the aqueous cleavage of the Si-N bond of Si(NHSiH3)F2-NHSiH3 (a cluster model of silicon nitride) by H2F3⁻, 3 further explicit waters, etchant at 1 mol/L, associative path
functional: LC-ωPBE-D3(BJ)/SMD//B3LYP-D4
remark: this method missed its lab check; the change with temperature is unreliable; rough, as its top isn't a saddle; ωB97M-V's Si-N barriers are far below those from measured etch rates
per-bond log10 TST rate (rate in s⁻¹) for 1 M etchant at T = 80 °C: 3.6